With VASP (PBE), we obtain for the TiC electrode on a bilayer dielectric of 2.5-nm-thick HfO₂ and 0.7-nm-thick SiO₂ with 2 nitrogen atom(s) in the oxygen plane and 4 aluminum atom(s) in the contact plane a threshold voltage of -0.0605 V, a log10 of the gate leakage of -5.26 A/cm² and an effective work function of 4.15 eV.

Calculations on TiN on 2.9 nm HfO2 and 0.4 nm SiO2, cap plane with 1 Al and 1 Y, contact plane with 1 Pt with our DFT code (LDA) yield a threshold voltage of 0.161 V, a log10 of the gate leakage of -6.45 A/cm², a channel charge of 8.93 10¹²/cm², an effective work function of 4.37 eV and a work of separation of 7.55 J/m².

Calculations on the WC/2.6 nm HfO₂/0.7 nm SiO₂ gate stack with our DFT code (PBE) yield a threshold voltage of -0.113 V, a log10 of the gate leakage of -5.41 A/cm², a channel charge of 11.4 10¹²/cm², an effective work function of 4.10 eV and a work of separation of 1.86 J/m².

Calculations on HfN/HfO₂ (2.4 nm)/SiO₂ (0.7 nm) with 3 N in the oxygen plane with drift-diffusion with the PBEsol barrier (HSE06 oxide band edges) yield a threshold voltage of -0.490 V.